r²SCAN+rVV10 run on Cl₂ adsorbed at the a-Al₂O₃ surface with an F density of 7.2 per nm², molecular adsorbate, areal density 0.90 nm⁻² (remark: one small patch, and a learned potential made the glass; the surface is metastable, as it has a lower form) finished: Bader charge on the adsorbate (net, positive for electron loss) = 0.01 e, vacuum level shift upon adsorption = -0.28 eV
r²SCAN+rVV10 run on SiH2(NEt2)2 adsorbed on fluorinated rutile TiO2(110), with 5.2 terminal F and 5.2 bridging F per nm², coverage 0.65 per nm², intact (remark: the gap nearly closes, so it's sensitive to the cell and method; the surface is metastable, as it has a lower form; at best metastable, as a reacted form is lower in r2SCAN+rVV10) finished: Bader charge on the adsorbate (net, positive for electron loss) = 0.72 e, vacuum level shift upon adsorption = -1.80 eV, unsigned net spin moment of the adsorbate by Hirshfeld population analysis = 0.69 μ_B
rev-vdW-DF2 run on Al(N(CH₃)₂)3F on Al-terminated D0_23 ZrAl₃(110) finished: Bader charge on the adsorbate (net) = -1.17 e, adsorption-induced work function change at a coverage of one adsorbate per 2.45 nm² = -0.36 eV, upper end of the adsorbate's harmonic vibrational spectrum = 3063 cm-1
rev-vdW-DF2 run on atomic I adsorbed on Ru(0001) precovered with 0.6 cymene per nm², 1.59 nm² cell, cymene: p-cymene finished: Bader charge on the adsorbate (net) = -0.18 e, ΔWF on adsorption = -0.12 eV, upper end of the adsorbate's harmonic vibrational spectrum = 128 cm-1
rev-vdW-DF2 run on CH₂CH(CH)O* on Rh(100) finished: Bader charge on the adsorbate (net) = -0.68 e, adsorption-induced work function change at a coverage of one adsorbate per 1.16 nm² = -0.41 eV, upper end of the adsorbate's harmonic vibrational spectrum = 2988 cm-1
r²SCAN+rVV10 run on MoO2Cl2 adsorbed on bare tetragonal W2N(001), of the β-Mo2N type, coverage 0.68 per nm², intact (remark: the surface is metastable, as it has a lower form) finished: Bader charge on the adsorbate (net, positive for electron loss) = -1.80 e, adsorbate-induced work-function shift, Δφ = 0.31 eV
rev-vdW-DF2 run on AlCl adsorbed on Al/Rh-terminated RhAl(110) precovered with 8.9 O per nm², 1.01 nm² cell (remark: the surface itself rearranges; the layer rearranges into a higher form than its reference, and a lower one may exist; may include a further rebuilding of the surface) finished: Bader charge on the adsorbate (net) = 1.69 e, ΔWF on adsorption = 0.51 eV, upper end of the adsorbate's harmonic vibrational spectrum = 610 cm-1
rev-vdW-DF2 run on SiH₃SiH₂ adsorbed on a silicon-terminated NiSi₂(111) slab precovered with 8.7 chlorine atoms per nm², 1.15 nm² of surface per periodic cell (remark: the surface itself rearranges; the layer rearranges into a higher form than its reference, and a lower one may exist) finished: Bader charge on the adsorbate (net) = 0.26 e, ΔWF on adsorption = -0.26 eV, upper end of the adsorbate's harmonic vibrational spectrum = 2195 cm-1
r²SCAN+rVV10 run on Pt(MeCp)Me3 adsorbed on aminated monoclinic HfO2(001), with 3.8 bridging NH2 and 3.8 bridging OH per nm², molecular adsorbate, areal density 0.95 nm⁻² (remark: the surface is metastable, as it has a lower form) finished: Bader charge on the adsorbate (net, positive for electron loss) = -0.01 e, vacuum level shift upon adsorption = -0.14 eV
rev-vdW-DF2 run on SiH₂CH₃ on Me-amd-precovered Co/Si-terminated CoSi(100) (3.2 Me-amd/nm²), 1.56 nm² cell, Me-amd: N,N'-dimethylacetamidinate (remark: the layer has a lower arrangement that the search missed) finished: Bader charge on the adsorbate (net) = -0.18 e, ΔWF on adsorption = 0.28 eV, upper end of the adsorbate's harmonic vibrational spectrum = 3046 cm-1
rev-vdW-DF2 run on RhCl3 adsorbed on Si-terminated MnP-type RhSi(011) (axes b < a < c) precovered with 7.6 CH3 per nm², 1.58 nm² cell (remark: the layer rearranges into a higher form than its reference, and a lower one may exist; the search may have missed a lower arrangement of the layer) finished: Bader charge on the adsorbate (net) = -1.29 e, ΔWF on adsorption = 0.69 eV, upper end of the adsorbate's harmonic vibrational spectrum = 315 cm-1
rev-vdW-DF2 run on Ir(cod)Cp adsorbed on Ir(211) precovered with 7.7 CO per nm², 1.82 nm² cell, cod: 1,5-cyclooctadiene finished: Bader charge on the adsorbate (net) = 0.38 e, ΔWF on adsorption = -1.15 eV, upper end of the adsorbate's harmonic vibrational spectrum = 3164 cm-1
r²SCAN+rVV10 run on NH₂ on a (2×2)-O overlayer at fcc hollows on Pt(111), θ_O = 1/4 ML, molecular adsorbate, areal density 0.94 nm⁻² finished: Bader charge on the adsorbate (net, positive for electron loss) = -0.13 e, adsorbate-induced work-function shift, Δφ = -0.54 eV, unsigned net spin moment of the adsorbate by Hirshfeld population analysis = 0.00 μ_B
rev-vdW-DF2 run on WCl6 adsorbed on Si-terminated tetragonal WSi2(112) precovered with 4.8 CH3 per nm², 1.24 nm² cell (remark: includes a transfer of charge that depends on the cell, and is probably overstated) finished: Bader charge on the adsorbate (net) = -0.56 e, ΔWF on adsorption = 1.55 eV, upper end of the adsorbate's harmonic vibrational spectrum = 373 cm-1
rev-vdW-DF2 run on cyclo[CH₂CH₂CHCHCH₂CHCHCH] adsorbed on Al/Cu-terminated θ-CuAl₂(101) finished: Bader charge on the adsorbate (net) = -0.68 e, adsorption-induced work function change at a coverage of one adsorbate per 1.41 nm² = -0.37 eV, upper end of the adsorbate's harmonic vibrational spectrum = 3052 cm-1
r²SCAN+rVV10 run on adsorbed BCl₃ on a bare β-Si₃N₄ (101̄0) surface, molecular adsorbate, areal density 0.76 nm⁻² (remark: at best metastable, as a reacted form is lower in r2SCAN+rVV10; a bond of the surface opens) finished: Bader charge on the adsorbate (net, positive for electron loss) = 0.02 e, vacuum level shift upon adsorption = -0.79 eV
rev-vdW-DF2 run on SiH2CH3 adsorbed on Si-terminated CoSi2(111) precovered with 2.7 Me-amd per nm², 1.49 nm² cell, Me-amd: N,N'-dimethylacetamidinate (remark: an adsorbed state may be short-lived; the layer has a lower arrangement that the search missed) finished: Bader charge on the adsorbate (net) = -0.10 e, ΔWF on adsorption = 0.18 eV, upper end of the adsorbate's harmonic vibrational spectrum = 3013 cm-1
rev-vdW-DF2 run on SiH₃N(CH₃)₂ on Si-precovered (8.9 nm⁻²), Si-terminated Mo₃Si(110), 1.35 nm² of surface per periodic cell finished: Bader charge on the adsorbate (net) = -0.09 e, ΔWF on adsorption = -1.13 eV, upper end of the adsorbate's harmonic vibrational spectrum = 3023 cm-1
rev-vdW-DF2 run on SiHCl₂ on iPr-dad-precovered Ni/Si-terminated NiSi(111) (0.6 iPr-dad/nm²), 1.54 nm² cell, iPr-dad: 1,4-diisopropyl-1,4-diazabutadiene finished: Bader charge on the adsorbate (net) = -0.33 e, ΔWF on adsorption = 0.34 eV, upper end of the adsorbate's harmonic vibrational spectrum = 2138 cm-1
r²SCAN+rVV10 run on O₃ adsorbed on hydroxylated monoclinic ZrO₂(1̄11), with 2.3 terminal OH, 2.3 bridging OH and 2.3 H₂O per nm², molecular adsorbate, areal density 0.75 nm⁻² finished: Bader charge on the adsorbate (net, positive for electron loss) = -0.25 e, vacuum level shift upon adsorption = -0.10 eV
rev-vdW-DF2 run on Ru(dmbd) adsorbed on Ru/Si-terminated CsCl-type RuSi(110) precovered with 14.4 Si per nm², 0.97 nm² cell, dmbd: 2,3-dimethylbutadiene finished: Bader charge on the adsorbate (net) = -0.53 e, ΔWF on adsorption = -0.44 eV, upper end of the adsorbate's harmonic vibrational spectrum = 3103 cm-1
r²SCAN+rVV10 run on MoO₂Cl₂ over fluorinated rutile GeO₂(110) bearing F at 5.6 nm⁻² in terminal and 5.6 nm⁻² in bridging sites, molecular adsorbate, areal density 0.93 nm⁻² (remark: at best metastable, as a reacted form is lower in r2SCAN+rVV10) finished: Bader charge on the adsorbate (net, positive for electron loss) = 0.03 e, vacuum level shift upon adsorption = 0.14 eV
rev-vdW-DF2 run on AlCl₃ adsorbed on an aluminum-terminated RuAl(100) slab precovered with 5.6 chlorine atoms per nm², 1.07 nm² of surface per periodic cell (remark: the search may have missed a lower arrangement of the layer) finished: Bader charge on the adsorbate (net) = -0.35 e, ΔWF on adsorption = -0.13 eV, upper end of the adsorbate's harmonic vibrational spectrum = 474 cm-1
rev-vdW-DF2 run on Ti(CH3)2Cp2 adsorbed on Si-terminated C54-TiSi2(111) precovered with 13.2 H per nm², 1.82 nm² of surface per periodic cell (remark: the surface itself rearranges; the layer rearranges into a lower form than its reference; the layer has a lower arrangement that the search missed; the search may have missed a lower arrangement of the layer; may include a further rebuilding of the surface) finished: Bader charge on the adsorbate (net) = -0.03 e, ΔWF on adsorption = 0.09 eV, upper end of the adsorbate's harmonic vibrational spectrum = 3163 cm-1
rev-vdW-DF2 run on Mo/N-terminated β-Mo₂N(001) with adsorbed MoP finished: Bader charge on the adsorbate (net) = -0.31 e, adsorption-induced work function change at a coverage of one adsorbate per 1.08 nm² = -0.05 eV, upper end of the adsorbate's harmonic vibrational spectrum = 336 cm-1
r²SCAN+rVV10 run on BCl₃ on the bare silver (111) surface, molecular adsorbate, areal density 0.87 nm⁻² finished: Bader charge on the adsorbate (net, positive for electron loss) = -0.04 e, adsorbate-induced work-function shift, Δφ = -0.28 eV
rev-vdW-DF2 run on AlH3(N(CH3)3) adsorbed on Al-terminated Al3Ta(110) precovered with 5.7 I per nm², 1.4 nm² of surface per periodic cell (remark: the layer rearranges into a higher form than its reference, and a lower one may exist; an adsorbed state may be short-lived) finished: Bader charge on the adsorbate (net) = -0.03 e, ΔWF on adsorption = -0.89 eV, upper end of the adsorbate's harmonic vibrational spectrum = 3061 cm-1
r²SCAN+rVV10 run on SF6 adsorbed on hydroxylated bixbyite Y2O3(111), with 3.1 bridging OH per nm², coverage 0.52 per nm², intact (remark: at best metastable, as a reacted form is lower in r2SCAN+rVV10) finished: Bader charge on the adsorbate (net, positive for electron loss) = -0.06 e, vacuum level shift upon adsorption = -0.13 eV
r²SCAN+rVV10 run on MeOH adsorbed on bare Si(111), with adatoms and rest atoms (2×2), molecular adsorbate, areal density 0.65 nm⁻² finished: Bader charge on the adsorbate (net, positive for electron loss) = -0.01 e, vacuum level shift upon adsorption = -1.03 eV
r²SCAN+rVV10 run on CoCp2 adsorbed on bare Pd(111), molecular adsorbate, areal density 0.95 nm⁻² (remark: partly dissociated, with a bond stretched by over 18%) finished: Bader charge on the adsorbate (net, positive for electron loss) = 0.23 e, adsorbate-induced work-function shift, Δφ = -1.24 eV, unsigned net spin moment of the adsorbate by Hirshfeld population analysis = 2.09 μ_B
rev-vdW-DF2 run on CO adsorbed on Mo(110) precovered with 10.7 F per nm², 1.12 nm² cell (remark: the layer rearranges into a higher form than its reference, and a lower one may exist; the layer has a lower arrangement that the search missed) finished: Bader charge on the adsorbate (net) = -0.33 e, ΔWF on adsorption = 0.28 eV, upper end of the adsorbate's harmonic vibrational spectrum = 1946 cm-1
rev-vdW-DF2 run on adsorbed HCl on the Ni-terminated δ-phase Ni₂Si(100) slab (lattice parameters b < a < c) with a preadsorbed SiCl coverage of 3.8 nm⁻², 1.05 nm² of surface per periodic cell finished: Bader charge on the adsorbate (net) = 0.04 e, ΔWF on adsorption = -0.20 eV, upper end of the adsorbate's harmonic vibrational spectrum = 2440 cm-1